Computed values

Calculations on Ba5Te4I (space group Immm) with r2SCAN+rVV10 yield a ΔH_f of -2.03 eV/atom.

Calculations on orthorhombic LaAgAu2 (space group Pmmn) with r2SCAN yield a ΔH_f of -0.63 eV/atom.

Calculations on tetragonal Bi2CdO4 (space group I41/amd) with r2SCAN yield a ΔH_f of -1.28 eV/atom.

Calculations on triclinic K2VSeS2 (space group P-1) with r2SCAN+rVV10 yield a ΔH_f of -1.33 eV/atom.

With r2SCAN+rVV10, we obtain for monoclinic PdSn4As2 (space group C2/m) a ΔH_f of -0.14 eV/atom.

With r2SCAN, we obtain for tetragonal Ni12IrPt3 (space group P4/mmm) a ΔH_f of -0.06 eV/atom.

With r2SCAN, we obtain for orthorhombic Ti6Ru5Ir (space group Immm) a ΔH_f of -0.86 eV/atom.

With r2SCAN, we obtain for Y2NiPt3Ga2 (space group P3m1) a ΔH_f of -0.99 eV/atom.

With r2SCAN, we obtain for tetragonal RhAu8 (space group I4/mmm) a ΔH_f of 0.06 eV/atom.

With r2SCAN, we obtain for triclinic CuPdO3 (space group P-1) a ΔH_f of -0.56 eV/atom.

Calculations on trigonal NiVSbO6 (space group P-31c) with r2SCAN+U yield a ΔH_f of -1.72 eV/atom.

With r2SCAN, we obtain for TaFeGe (space group P-62m) a ΔH_f of -0.27 eV/atom.